DFT results

| Compound | Space group | Functional | Result |
|---|---|---|---|
| Ag<sub>2</sub>Te<sub>2</sub>Se | #12 | PET-OMat-S (machine-learned potential) | mean atomic volume 27.0 Å3/atom |
| SrPb<sub>2</sub>Te<sub>3</sub> | #164 | PBEsol | lowest zone-center optical phonon frequency (negative if imaginary) 45.54 cm-1 |